At the DFT (PBEsol) level, Sb2GaP2As [I-4m2, tetragonal] shows an electronic density of states near the Fermi level (within about 0.2 eV) of 0.240 states/eV per atom.